First-principles data

With HSE03, we obtain for LuSc3Nb4Si4 (space group I4mm) (remark: doubtful: it includes the strain energy of another functional's geometry) a formation energy referenced to the P4/nmm phases of ScNbSi and LuNbSi of 4.367 meV per atom.